According to r2SCAN+rVV10, BaMn(BO3)2 (space group R-3) has a net magnetic moment μ of 0.00 μB per atom.